* HfZrO(11$\bar{2}$0) [#156], 4.8 Å film: r²SCAN mean distance to the nearest neighbour 2.115 Å, distance between the film's outermost nuclei 3.112 Å, shortest distance between two atoms 2.032 Å
* AgCu$_4$Zn$_5$ [#123]: GGA-PBEsol energy of formation -0.09 eV per atom
* Fe$_3$Co$_2$Ni(110) [#99], 6.9 Å film: HISS net moment 2.35 μB per atom
* La$_3$GeSe$_2$ [#12], substitutional Si impurity at the Ge site, 1 in 5: GGA-PBEsol substitution energy 0.41 eV
* K$_6$CuSi$_2$O$_8$ [#2]: ωB97X calculated widest gap near the Fermi level 8.627 eV, calculated gap between filled and empty levels 8.627 eV, largest spin moment on one atom 0.659 μB
* TiRh4Zn2Ge [P4/mmm], neutral Zn vacancy (site 1 of 2), 32-atom cell, from the pure elements: r2SCAN+D3(BJ) defect formation energy 0.86 eV
* ZrCoGa [P-62m], (10-10) surface, 19.8 Å film: vdW-DF-cx work function 3.75 eV
* Sr$_2$Ca$_2$Bi$_2$S [#139]: r²SCAN volume 34.0 Å³ per atom
* Nb$_3$Au(110) [#123], 4.8 Å film: HSE (remark: doubtful) density of states within about 0.2 eV of the Fermi level 0.830 states/eV per atom
* CuAg3Nb4O12 [P1]: SevenNet-0 (machine-learned potential) energy of formation -1.79 eV per atom
* Ba$_2$PdGe(11$\bar{2}$0) [#160], 4.5 Å film: r²SCAN surface energy 0.57 J/m²
* Ga$_3$N$_2$P(11$\bar{2}$0) [#156], 10.2 Å film: HSE electron affinity 4.05 eV
* 2H-NbSe$_2$ [#194], substitutional Cr impurity at the Nb site, 1 in 8: LDA density of states within about 0.4 eV of the Fermi level 0.653 states/eV per atom, spin polarisation near the Fermi level -9.71 %, net spin moment of the cell 2.215 μB, largest spin moment on one atom 1.918 μB
* CdI2-type VBr$_2$, two-dimensional structure, 4 layers: HISS (remark: not the ground state) electron affinity 2.18 eV
* Sr$_3$Al$_2$Hf$_3$O$_{12}$ [#146], neutral vacant O site (site 3 of 4), 40-atom cell: DD-RSH-CAM calculated widest gap near the Fermi level 3.890 eV, calculated gap between filled and empty levels 3.502 eV
* RbH$_4$VO$_2$F$_4$ [#15], neutral vacant O site, 24-atom cell, from the pure elements: GGA-PBEsol defect formation energy 3.96 eV
* Nb$_2$NiAs(010) [#11], 5.4 Å film: PBEsol+DMFT calculated band gap 0.00 eV
* ScCo4Au [F-43m], neutral Co-on-Sc antisite, 24-atom cell: PBEsol+DMFT largest lasting moment of a d shell in the paramagnet 1.256 μB, largest instantaneous moment of a d shell 1.791 μB
* Au$_2$Ag(100) [#62], 11.6 Å film: HISS density of states within about 0.2 eV of the Fermi level 0.255 states/eV per atom
* YZrCu$_4$Si$_4$ [#123], substitutional Fe impurity at the Cu site, 12.5% Fe: HSE12s (remark: doubtful) net spin moment of the cell 2.233 μB
* Hf5Si3 [P63/mcm]: LAK density of states within about 0.4 eV of the Fermi level 0.442 states/eV per atom
* Sr3SiO [Pnma], (001) surface, 14.1 Å film: GGA-PBEsol surface energy 0.63 J/m²
* SnC$_7$ [#215]: r²SCAN calculated band gap 1.61 eV
* SrReSi [P4/nmm]: r²SCAN calculated band gap 0.00 eV
* TiBi$_4$(101) [#124], 8.9 Å film: vdW-DF3-opt1 (remark: doubtful: the average over energy may be far from the value at the Fermi level itself, and can even change the other way) density of states within about 0.2 eV of the Fermi level 0.593 states/eV per atom
* CoAu$_5$ [#123]: SevenNet-l3i5 (machine-learned potential) energy of formation 0.12 eV per atom
* CuGa$_3$As$_2$Se$_2$ [#115], substitutional Ge impurity at the As site, 1 in 8: GGA-PBEsol substitution energy 0.79 eV
* CoCu$_5$Sn$_6$(11$\bar{2}$0) [#148], 7.0 Å film: PET-OMat-S (machine-learned potential) surface energy 0.78 J/m²
* SrLaAu$_3$(001) [#63], 9.1 Å film: HSEsol work function 3.18 eV
* Hf3PdNiAuAl3 [P3], neutral Pd-on-Hf antisite, 27-atom cell: GGA-PBEsol density of states within about 0.4 eV of the Fermi level 0.571 states/eV per atom
* V2GaC [P63/mmc], Ir substituting for Ga, 25% Ir: HSE density of states within about 0.4 eV of the Fermi level 0.380 states/eV per atom
* TaIr5Al4 [P4/mmm], neutral Al-on-Ir antisite (8-fold site), 40-atom cell, from the pure elements: r²SCAN defect formation energy 2.51 eV